Calculated properties

excess Ru atom in non-crystalline TeO2, charge 0, mean over cells; r²SCAN (remark: a learned potential made the glass); Bader charge of Ru (at the transition state of migration): 0.44 e; net spin moment (at the transition state of migration): 0.0 μB; distance from Ru to its nearest atom (at the transition state of migration): 2.03 Å; strain energy of the glass (at the transition state of migration): 1.42 eV
alpha-Al2O3 (R-3c), Os_Al, in its lowest form at each charge; DD-r²SCAN (remark: not checked against measurements); transition level above valence band (+1/0): 4.52 eV; pressure coefficient of the transition level's height above the valence band (+1/0): 3 meV/GPa; pressure coefficient of the transition level's depth below the conduction band (+1/0): 48 meV/GPa
Zn0.67Mg0.33O (wurtzite), In content 4.17% of cation sites, compensating cation vacancies 2.08% of cation sites, stress-free, one quasi-random Zn29Mg16In2O48 cell; HSE (remark: not checked against measurements); static permittivity perpendicular to c (at fixed strain): 7.11; static permittivity along c (at fixed strain): 10.24
wurtzite-type GaN with beryllium substituted on 16.7% and titanium on 16.7% of the cation sites, stress-free, one quasi-random Ga32Be8Ti8N48 cell, uniform polarization reversal through the layered hexagonal structure; DFT-LDA (remark: not checked against measurements); switching barrier: 298.9 meV per formula unit; energy of the reversed state relative to the start, with the dopants left in place: 0.8 meV per formula unit; spontaneous polarization (half the charge switched along c): 136.3 μC/cm²
otherwise H-passivated (110) surface of Si, gain peak (mostly the Si-H stretch of SiH bonded to three Si) in the infrared difference spectrum (after less before, reacting groups only, field normal to the surface, 20 cm-1 line width) of the step PH3(g) → PH2* + H* (at two bonded surface atoms (bare Si and bare Si)), 1.3 nm² cell; r²SCAN+rVV10 (remark: not checked against measurements; the product may have lower forms); infrared intensity gained (per cell, as that of one line of the same height): 15 km/mol
AuAl2 (Fm-3m), boron trapped by the aluminum vacancy; r²SCAN+rVV10 on rescaled r²SCAN geometries (remark: not checked against measurements; the lowest interstitial has a host atom off its site, which may take a high barrier to reach); log10 of the vacancies per host atom needed to trap half of the B (100 °C): -30.8; log10 of the vacancies per host atom needed to trap half of the B (400 °C): -17.2; log10 of the vacancies per host atom needed to trap half of the B (800 °C): -10.8
one Si atom on free-standing graphene with a divacancy rebuilt as three pentagons and three heptagons; transition-state theory on RPBE-D3(0) on r²SCAN+rVV10 geometries (remark: not checked against measurements; bonds of the sheet break open; rough, by a factor of ten or more; no tunnelling); log10 of the rate of crossing the barrier through the sheet in s⁻¹ (from where it lands, 25 °C): -40.5; log10 of the rate of crossing the barrier through the sheet in s⁻¹ (from where it lands, 400 °C): -11.0
gas-phase reaction [BMe2(OAc)]2 → 2 BMe2(OAc); a collision-limit estimate on ωB97M(2)//PBE0-D3(BJ) (remark: not checked against measurements; at the collision or kT/h limit); log10 of an upper bound on the high-pressure rate constant in s⁻¹ (200 °C): 13.0
a regular Si atom (as a self-trapping site) near the interface of SiO2 on Si3N4, 2.4 Å into the amorphous Si3N4 from interface 1, at a site bonded to 4 N; TASK (remark: one site in one model; the same calculation in HSE06 missed its lab check); transition level above valence band of amorphous Si3N4 (0/-1): 2.92 eV
interstitial C at the B20 CoSi(001)/N-terminated TiN(111) interface, one solute atom per 1.15 nm², matched at 6:15 surface cells, rotated by 0°, TiN strained by 1.5% and -2.4%; RPBE (remark: not checked against measurements; an idealized interface, with no sites tried inside the TiN; the host has moments that may be an artifact; the interface was relaxed in a higher electronic state); segregation energy from an interstitial site in bulk CoSi (negative if bound) (most stable site): -3.73 eV
GaAs, Bi_Ga, in its lowest form at each charge; HSE; isotropic principal value of the elastic dipole (positive if it expands the crystal) (charge +2, Fermi level at the valence band top): 9.4 eV
bare MgO(100), one impact of a neutral 15 eV Ar atom, incident along the normal, on a line that passes 1.09 Å from O at the top and 1.11 Å from Mg at the top, slab at 0 K; r²SCAN molecular dynamics (remark: not checked against measurements; one trajectory, not a mean); number of the slab's bonds left broken: 0.00
a parallel bilayer of WSi2N4 in AbBcBbA BcCaCcB stacking, at -2% biaxial strain, sites lettered from the bottom, anions in capitals; HSE06 on r²SCAN+rVV10 geometries (remark: not checked against measurements); valence band maximum relative to the vacuum above (at Γ): -5.761 eV; share of the valence band maximum on layer 1 from the bottom: 86 %; share of the valence band maximum on layer 2 from the bottom: 14 %; conduction band minimum relative to the vacuum above (at K): -2.495 eV; share of the conduction band minimum on layer 1 from the bottom: 0.00 %; share of the conduction band minimum on layer 2 from the bottom: 100 %
InP, H_i-C_P, charge 0, atom: C with 1 H at 1.11 Å and 3 In at 2.22 Å, part of the defect; HSE06 ΔSCF on r²SCAN geometries (remark: such values missed their lab check; one k-point can split like atoms by about 0.3 eV); core-level C 1s binding-energy shift (relative to C on P's site at charge -1): 0.38 eV
otherwise Cl-saturated Ge(001)(2×1), reaction BCl3(g) → BCl2* + Cl* (dissociative adsorption) at the two atoms of one dimer (bare Ge and bare Ge), 2.56 nm² cell; r²SCAN+rVV10; zero-point correction to the activation barrier (from the adsorbed state): -0.01 eV; zero-point correction to the transition-state energy (relative to the separated reactants): 0.00 eV; zero-point correction to the adsorption energy before reaction: 0.02 eV; zero-point correction to the reaction energy (from the separated reactants to the product): 0.02 eV
one adsorbed Sb atom on an W(100) substrate; GGA-PBEsol (remark: not checked against measurements); adsorption energy from the free atom (negative if bound): -5.723 eV